Computed values

A Ga atom (bonded to 4 O; 3.06 Å from the defect) at an O vacancy (charge 0; the missing O was bonded to 2 Ga and 1 Zn; nearest metals Ga at 1.4 Å, Ga at 1.7 Å, Zn at 2.3 Å, Ga at 3.1 Å and Ga at 3.1 Å) in amorphous Ga-Zn-O with Ga:Zn = 2:1 was studied in DFT (r2SCAN) (remark: such values missed their lab check; a learned potential made the glass), where its ⁷¹Ga quadrupolar coupling constant C_Q equals 8.2 MHz and its η (EFG) equals 0.71.
Within HSE06 on r2SCAN geometries, a Ga atom (bonded to 5 O; 3.26 Å from the defect) at interstitial H (charge -1; as H on metal; nearest metals Ga at 1.6 Å, In at 2.1 Å, Ga at 3.0 Å, Ga at 3.0 Å and Ga at 3.3 Å) in amorphous In-Ga-O with In:Ga = 1:5 (remark: such values missed their lab check; a learned potential made the glass; usually not the lowest form at this charge) is found to have a ⁷¹Ga quadrupolar coupling constant C_Q of -10.5 MHz.